Simulation summary

DFT-HSE06 gives an interstitial H atom near the interface of a GeO₂ layer on Ge(001) (z = 0.3 Å into a-GeO₂ (z = 0 at interface 2), nearest bonded atoms 1 O at q = +1 and 1 Ge at q = -1) (remark: one site in one model; shallow levels aren't counted) a stable charge state throughout the Ge band gap of 1 e.